Simulation summary

hybrid DFT (HSE06) run on ZrTiRu2Rh2Al2 (I-42d) finished: total magnetic moment per atom = 0.0 μ_B/atom
DFT (r2SCAN) run on cubic Ti₆AuIn (Pm-3) finished: total magnetic moment per atom = 0.0 μ_B/atom
hybrid DFT (HSE06) run on YTa7O19 (Pm) finished: total magnetic moment per atom = 0.0 μ_B/atom
DFT (PBEsol) run on tetragonal Hf₂Nb₂In (P4/nmm) finished: total magnetic moment per atom = 0.0 μ_B/atom